{"formula": "hydroxylated (101) face of α-cristobalite SiO₂ with 4.9 OH nm⁻² present as single silanols", "case": "band of the symmetric Si-C stretch of CH3 bonded to Si (mixed with the symmetric Si-O stretch of O bonded to two Si; one mode per cell) at the reacting site before the step O-SiMe3* + GaMe3 → O-GaMe2* + SiMe4 (earlier: SiMe3(NMe2) binds at O-H and loses NMe2 as HNMe2), 1.6 nm² cell", "xc": "DFT (PBEsol)", "mean length of the stretching bonds [Å]": 1.864}